Task: estimate the rev-vdW-DF2 result for orthorhombic InOBr in Pmmn.
Answer: formation energy -1.3 eV/atom